Calculated properties

At the DFT (PBEsol) level, Y4Sc (I4/m) shows a lowest optical-branch frequency at the BZ center (negative for an imaginary mode) of 89.07 1/cm, a phonon contribution to the basal-plane electrical resistivity at 300 K of 57.51 uOhm cm, a phonon contribution to the c-axis resistivity at 300 K of 41.45 uOhm cm, an electron-phonon interaction constant lambda of 0.530 and an electron mean free path (EMFP) at 300 K of 2.536 nm.

At the DFT (PBEsol) level, Sr3Se2Te (P-3m1) shows a lowest optical-branch frequency at the BZ center (negative for an imaginary mode) of 71.43 1/cm, a direction-averaged optical dielectric constant of 5.758, a mean coefficient of linear thermal expansion at T = 300 K of 14.77 ×10⁻⁶ K⁻¹, a linear thermal expansion coefficient perpendicular to the c axis at 300 K of 15.10 ×10⁻⁶ K⁻¹, a CTE ∥ c at 300 K of 14.09 ×10⁻⁶ K⁻¹ and a mean Gruneisen parameter ⟨γ⟩ (300 K) of 1.455.

At the r2SCAN+D3(BJ) level, VSnS2Se2 (P-3m1) shows a lowest optical-branch frequency at the BZ center (negative for an imaginary mode) of 27.28 1/cm.

At the HSE06+D3 level, BBrClI (P21/m) (at 2 GPa) shows a lowest optical-branch frequency at the BZ center (negative for an imaginary mode) of 29.61 1/cm.